Calculated properties

DFT-r2SCAN predicts that Ag3RuBr2F6 (C2/m, No. 12) has an electron density of states mass of 17 m_e, an effective density of conduction states at 300 K of 1.8e+21 per cm³, a distance to the next conduction band of its spin of 0.00 eV, a hole mass of 1.2 m_e, a hole density of states mass of 1.2 m_e and an effective density of valence states at 300 K of 3.4e+19 per cm³.
r²SCAN+rVV10 predicts that Cs2SCl4 (I4/mmm) has an electron density of states mass of 4.7 m_e, an effective density of conduction states at 300 K of 2.5e+20 per cm³, a distance to the next conduction band of 0.52 eV, a hole mass of 37 m_e, a hole density of states mass of 23 m_e and an effective density of valence states at 300 K of 2.7e+21 per cm³.
r²SCAN+rVV10 predicts that Cs8As2Se (Immm) has an electron density of states mass of 0.34 m_e, an effective density of conduction states at 300 K of 4.9e+18 per cm³, a distance to the next conduction band of 0.73 eV, a hole mass of 1.6 m_e, a hole density of states mass of 2.6 m_e and an effective density of valence states at 300 K of 1.1e+20 per cm³.
r²SCAN+U predicts that CuCo2Fe3(PO4)6 (R3, No. 146) has an electron density of states mass of 5.9 m_e, an effective density of conduction states at 300 K of 3.6e+20 per cm³, a distance to the next conduction band of its spin of 0.62 eV, a distance to the conduction bottom of the other spin of 0.31 eV, a hole mass of 3.9 m_e and a hole density of states mass of 5.9 m_e.
DFT-r2SCAN gives Cs3NdCr3O12 (C2/c, No. 15) an electron density of states mass of 21 m_e, an effective density of conduction states at 300 K of 2.4e+21 per cm³, a distance to the next conduction band of 0.00 eV, a hole density of states mass of 15 m_e, an effective density of valence states at 300 K of 1.4e+21 per cm³ and a distance to the next valence band of 0.00 eV.
r²SCAN+rVV10 predicts that Li2Tl2USe4 (C2/m) has an electron density of states mass of 3.6 m_e, an effective density of conduction states at 300 K of 1.7e+20 per cm³, a distance to the next conduction band of its spin of 0.15 eV, a distance to the conduction bottom of the other spin of 0.83 eV, a hole mass of 2.9 m_e and a hole density of states mass of 4.6 m_e.
r²SCAN+rVV10 predicts that K2TaBr6 (P21/c, No. 14) has an electron density of states mass of 2.7 m_e, an effective density of conduction states at 300 K of 1.1e+20 per cm³, a distance to the next conduction band of its spin of 0.00 eV, a distance to the conduction bottom of the other spin of 0.42 eV, a hole mass of 3.3 m_e and a hole density of states mass of 2.6 m_e.
r²SCAN+rVV10 predicts that SrLaPSe (R3m) has an electron density of states mass of 1.0 m_e, an effective density of conduction states at 300 K of 2.7e+19 per cm³, a distance to the next conduction band of 1.85 eV, a hole mass of 0.99 m_e, a hole density of states mass of 1.5 m_e and an effective density of valence states at 300 K of 4.6e+19 per cm³.